Computed values

Calculations on TiSi2-type titanium digermanide with PBE+rVV10L (remark: doubtful: it includes the strain energy of another functional's geometry) yield a formation energy per atom of -0.46 eV per atom.

With DFT (PBE), we obtain for a sheet of InSbSe3 a formation energy per atom of -0.38 eV per atom.